Calculated properties

We ran LAK on r2SCAN geometries on a Zn atom (bonded to 4 O at 1.89 to 2.12 Å) in a-InGaZnO4 model prepared by cooling at 270 K/ps (defect-free quenched configuration #4) (remark: such values missed their lab check; a learned potential made the glass) and found that its quadrupole coupling C_Q of ⁶⁷Zn is 27.5 MHz.